Computed values

We ran r2SCAN+rVV10 on a loss peak (mostly the Ge-H stretch of GeH bonded to three Ge) in the infrared difference spectrum (after less before, reacting groups only, field normal to the surface, 20 cm-1 line width) of the step Ge-H* + MoO2Cl2 → Ge-MoO2Cl* + HCl on Ge(100)-(2×1), with one H on each dimer atom (1.3 nm² cell) (remark: the product may have lower forms) and found that its harmonic wavenumber is 2061 cm-1.
We ran r2SCAN+rVV10 on a free-standing (110) film of 10 cation layers cut from zinc blende (F-43m) ZnO (indices in the a, b, c = 4.5, 4.5, 4.5 Å setting, adsorbate-free) (remark: not checked against measurements) and found that its surface stress along the cell's 3.21 Å edge (positive if tensile) is -1.47 N/m, its surface stress perpendicular to the cell's 3.21 Å edge (positive if tensile) is -0.05 N/m and its magnitude of the shear surface stress along the cell's 3.21 Å edge is 0.00 N/m.
We ran DFT-PBEsol on CaCu5-type LaCu5 (remark: not checked against measurements) and found that its squared Drude plasma energy (along a) is 16.5 eV² and its squared Drude plasma energy (along c) is 41.7 eV².
When B at the Σ5 (310)[001] symmetric tilt grain boundary in bcc W (one solute atom per 0.79 nm²) is calculated with RPBE (remark: the same calculation in r2SCAN missed its lab check), the segregation energy from an interstitial site in bulk W (negative if bound) (most stable site) is -3.93 eV.
When substitutional N on the O site in amorphous In-Zn-O (In:Zn = 2:1) (in place of an O atom that was bonded to two Zn (2.07, 2.10 Å) and two In (2.17, 2.32 Å)) is calculated with DD-PBE0 (remark: a learned potential made the glass; not checked against measurements, and a related check on crystals missed; one site in one model), the transition level below conduction band (+1/-1) is 0.66 eV and the transition level above valence band (+1/-1) is 1.89 eV.
We ran r2SCAN+rVV10 on the etch step Br2(g) → Br (on 1 Hf) + Br (on 2 Hf and 1 O) (Br2 breaking its Br-Br bond) on bare amorphous HfO2 surface (1.19 nm² surface cell) (remark: not checked against measurements; one patch of a glass that a learned potential made) and found that its reaction energy (from the separated reactants to the product) is -1.20 eV.
When a Zr atom (bonded to 6 O at 2.02 to 2.32 Å; 2.4 Å from the defect's centre; 5.0 Å into the amorphous ZrO2 from the interface) at an O vacancy (charge +1; spin moment 1 μB; 3.1 Å into the amorphous ZrO2 from the interface) in a stack of amorphous ZrO2 on amorphous Al2O3 is calculated with HSE06 ΔSCF (remark: atoms' shifts narrowly missed their lab check; one small model of the interface; the mean of any spin-split line; includes a wider rearrangement of the stack; includes a move of the unpaired electrons, which photoemission may not show), the core-level Zr 3d binding-energy shift (relative to the mean line inside the amorphous ZrO2 without the defect) is -0.38 eV.
When the aqueous OH⁻ etch step that breaks the Si-O bond of SiF3-OB(OH)3⁻ (borosilicate glass model cluster) (1 M etchant, 3 more waters treated explicitly, associative channel) is calculated with ωB97M-V/SMD//B3LYP-D4 (remark: this method missed its lab check; continuum solvation is poor at so high a charge), the Gibbs energy of the third intermediate relative to the separated reactants (adduct, 25 °C) is -24.2 kJ/mol, the Gibbs energy of the fourth transition state relative to the separated reactants (Si-O breaks, 25 °C) is -11.6 kJ/mol and the Gibbs energy of the product complex relative to the separated reactants (25 °C) is -49.1 kJ/mol.